First-principles data

HSE06 predicts that a (001)-oriented slab of intermetallic Pt6Ni2Al (thickness: approx. 8 Å, indexing: ordered cell, substitution: Pd for outermost Pt) (remark: doubtful) has a work function of 4.75 eV.
optPBE-vdW gives intermetallic Pd2Ni2AgIn5 (11-20) (P3m1) (film thickness 6.6 Å) a work function of 4.55 eV.
BLYP gives the (101) facet of iridium cobalt germanide (IrCoGe4) (P4/mmm) (film thickness 6.6 Å) a work function of 4.24 eV.
r2SCAN+SOC gives intermetallic LaYAg2 (110) (Fm-3m) (film thickness 10.4 Å) a work function of 3.01 eV.